DFT results

* BaLa₂Te₄ in Cmcm, no. 63: r²SCAN+rVV10 (remark: has imaginary modes) most imaginary phonon frequency -11 1/cm, maximum phonon wavenumber 176 1/cm, maximum ω_LO(Γ) 176 1/cm